Calculated properties

We ran r²SCAN on interstitial Zn at the perfect 60° dislocation in Si [Fd-3m] (Burgers vector 1/2⟨110⟩, line along ⟨110⟩, glide plane (111), core structure: glide set, with a 5/7 ring and its core atoms paired along the line, one defect per 15.4 Å of line) (remark: this method missed its lab check) and found that its binding energy to the dislocation (positive if they attract, charge +1) is 1.14 eV and its binding energy to the dislocation (positive if they attract, charge 0) is 1.50 eV. We ran r²SCAN on F_C at the Si-core 90° Shockley partial in the basal plane of SiC [P63mc, hexagonal] (4H polytype, Burgers vector 1/3⟨1-100⟩, line along ⟨11-20⟩, glide plane (0001), core structure: glide set, with the single-period reconstruction, one defect per 12.3 Å of line) (remark: this method missed its lab check in Si; the clean core has a lower form, which was corrected for) and found that its binding energy to the dislocation (positive if they attract, Fermi level 0.51 eV above the valence band) is 1.80 eV and its binding energy to the dislocation (positive if they attract, Fermi level 2.07 eV above the valence band) is 2.86 eV. When V_Ga at the Ga core of the Lomer edge dislocation in GaAs [F-43m, cubic] (Burgers vector 1/2⟨110⟩, line along ⟨110⟩, glide plane (001), core structure: 5/7 ring, one defect per 16.0 Å of line) is calculated with r²SCAN (remark: this method missed its lab check in Si; may be much too strong, as the cell's other dislocations add to the shear; the clean dislocation would itself be charged; includes the potential of a charged line, which depends on the cell; the crystal between the cell's cores is strongly sheared; a neighbour fills the vacancy at the core or in the bulk), the binding energy to the dislocation (positive if they attract, Fermi level 47% of the way up the gap, charge +3 at the core and -2 in the bulk) is 0.98 eV.